{"formula": "Ge2Sb2Te5(0001) with a RuO2(110) overlayer", "xc": "r²SCAN+rVV10", "shortest distance across [Å]": 2.37, "interface dipole [eV]": 0.818}
{"formula": "MgGeN2(100) with a Hf(10-10) overlayer", "xc": "r²SCAN+rVV10", "shortest distance across [Å]": 2.00, "interface dipole [eV]": 0.298}
{"formula": "Xe(111) with a Ta2GaC(0001) overlayer", "xc": "r²SCAN+rVV10", "shortest distance across [Å]": 4.18, "interface dipole [eV]": 0.488}
{"formula": "Pnma PtSi(100) on Pmc21 AlInN2(100) [wurtzite (11-20)], fit 2", "xc": "r²SCAN+rVV10", "shortest distance across [Å]": 1.72, "interface dipole [eV]": 1.31}
{"formula": "NiO(100) with a Ni(111) overlayer", "xc": "r²SCAN+rVV10", "shortest distance across [Å]": 2.06, "interface dipole [eV]": 1.10}
{"formula": "BaAu2P4(001) with a WO3(001) overlayer", "xc": "r²SCAN+rVV10", "shortest distance across [Å]": 1.59}
{"formula": "InP(100) with a SiSe2(010) overlayer", "xc": "r²SCAN+rVV10", "shortest distance across [Å]": 3.15}
{"formula": "LaOS(111) with a TiSi(001) overlayer", "xc": "r²SCAN+rVV10", "shortest distance across [Å]": 1.78, "interface dipole [eV]": 1.00}
{"formula": "La2Zr2O7(110) with an Al(110) overlayer", "xc": "r²SCAN+rVV10", "shortest distance across [Å]": 1.81, "interface dipole [eV]": 1.78}
{"formula": "hexagonal CdS(11-20) with a V3Si(110) overlayer", "xc": "r²SCAN+rVV10", "shortest distance across [Å]": 2.28, "interface dipole [eV]": -0.620}
{"formula": "Cu3VS4(110) with a NdCd(110) overlayer", "xc": "r²SCAN+rVV10", "shortest distance across [Å]": 2.63, "interface dipole [eV]": -1.53}
{"formula": "Ge(100) with a NbFeSb(110) overlayer, coincidence cell 2", "xc": "r²SCAN+rVV10", "shortest distance across [Å]": 2.29, "interface dipole [eV]": -0.692}